Computed values

## NaPbCl₃ in Cmcm
r²SCAN shifted to the HSE06 gap + spin-orbit coupling results
zero-frequency electronic refractive index: 1.96
optical dielectric constant: 3.84
RI at 589 nm: 2.03
long-wavelength birefringence: 0.030
refractive-index anisotropy at 589 nm: 0.028
Abbe coefficient: 17

## Cu₂CoB₂O₆ in P2₁/c
r²SCAN+U shifted to the HSE06 gap results
zero-frequency electronic refractive index: 1.91
optical dielectric constant: 3.64
RI at 589 nm: 1.98
long-wavelength birefringence: 0.265
refractive-index anisotropy at 589 nm: 0.330
Abbe coefficient: 15

## RbKBi₂S₄ in C2
r²SCAN+rVV10 shifted to the HSE06 gap results
zero-frequency electronic refractive index: 2.43
optical dielectric constant: 5.89
RI at 589 nm: 2.68
long-wavelength birefringence: 0.394
refractive-index anisotropy at 589 nm: 0.529
direct-transition absorption onset at α = 1 × 10⁴ cm⁻¹: 2.44 eV

## BiMoO₄F in P2₁/c
r²SCAN shifted to the HSE06 gap + spin-orbit coupling results
zero-frequency electronic refractive index: 2.16
optical dielectric constant: 4.67
RI at 589 nm: 2.25
long-wavelength birefringence: 0.080
refractive-index anisotropy at 589 nm: 0.094
Abbe coefficient: 19

## MnSn₄Te₅ in I4
r²SCAN+rVV10 shifted to the HSE06 gap results
zero-frequency electronic refractive index: 5.78
optical dielectric constant: 33.5
RI at 589 nm: 4.32
long-wavelength birefringence: 0.318
refractive-index anisotropy at 589 nm: 1.004
direct-transition absorption onset at α = 1 × 10⁴ cm⁻¹: 0.86 eV

## CsIn(HPO4)2 in P-1
r²SCAN shifted to the HSE06 gap results
zero-frequency electronic refractive index: 1.61
optical dielectric constant: 2.59
RI at 589 nm: 1.62
long-wavelength birefringence: 0.020
refractive-index anisotropy at 589 nm: 0.020
Abbe coefficient: 74

## Na₂HgCdBr₆ in R3
r²SCAN+rVV10 shifted to the HSE06 gap results
zero-frequency electronic refractive index: 2.01
optical dielectric constant: 4.05
RI at 589 nm: 2.13
long-wavelength birefringence: 0.001
refractive-index anisotropy at 589 nm: 0.014
direct-transition absorption onset at α = 1 × 10⁴ cm⁻¹: 2.73 eV

## Ag8Se2S in Cm
r²SCAN shifted to the HSE06 gap results
zero-frequency electronic refractive index: 4.42
optical dielectric constant: 19.6
RI at 589 nm: 3.72
long-wavelength birefringence: 0.700
refractive-index anisotropy at 589 nm: 0.424
direct-transition absorption onset at α = 1 × 10⁴ cm⁻¹: 0.67 eV